wurtzite AlN, substitutional Na impurity at the Al site ($\mathrm{Na_{Al}}$), charge q = +2, electron spin 1, symmetry ≈ C_3v | r2SCAN on HSE06 geometries (remark: the ground state is unsure; may be spin-contaminated) | total aluminum spin population: 0.01 electrons | total nitrogen spin population: 1.92 electrons | total sodium spin population: 0.07 electrons
alpha-Al$_2$O$_3$ (space group R$\bar{3}$c), substitutional La impurity at the Al site complexed with a substitutional Hf impurity at the Al site ($\mathrm{La_{Al}}$–$\mathrm{Hf_{Al}}$), charge state 0, total spin 1/2, approximate point group C3 | hybrid DFT (HSE06) | total aluminum spin population: 0.02 electrons | total hafnium spin population: 0.53 electrons | total lanthanum spin population: 0.14 electrons | total oxygen spin population: 0.30 electrons